Simulation summary

r2SCAN run on CsNbO3 (space group P21/c) finished: nearest neighbours (Nb–O) = 1.78 Å, nearest neighbours (Cs–O) = 2.93 Å
r2SCAN run on CaAu3In3 (space group Pmmn) finished: nearest neighbours (Au–In) = 2.70 Å, nearest neighbours (Ca–Au) = 3.23 Å
r2SCAN+rVV10 run on NdTbCl3 (space group C2/m) finished: nearest neighbours (Tb–Cl) = 2.75 Å, nearest neighbours (Nd–Cl) = 2.78 Å
r2SCAN run on M′-type neodymium orthotantalate finished: nearest neighbours (Ta–O) = 1.87 Å, nearest neighbours (Nd–O) = 2.39 Å
r2SCAN+rVV10 run on Cs2Cu2CrTe4 (space group C2/m) finished: nearest neighbours (Cu–Te) = 2.60 Å, nearest neighbours (Cr–Te) = 2.78 Å, nearest neighbours (Cs–Te) = 3.73 Å
r2SCAN+rVV10 run on Cs3YSc2Te6 (space group C2/m) finished: nearest neighbours (Sc–Te) = 2.97 Å, nearest neighbours (Y–Te) = 3.08 Å, nearest neighbours (Cs–Te) = 3.70 Å
r2SCAN+rVV10 run on Sr6Bi2AsP (space group P21/c) finished: nearest neighbours (Sr–P) = 2.97 Å, nearest neighbours (Sr–As) = 3.02 Å, nearest neighbours (Sr–Bi) = 3.37 Å
r2SCAN run on Na3PtRh3O8 (space group R-3m) finished: nearest neighbours (Pt–O) = 2.04 Å, nearest neighbours (Rh–O) = 2.06 Å, nearest neighbours (Na–O) = 2.38 Å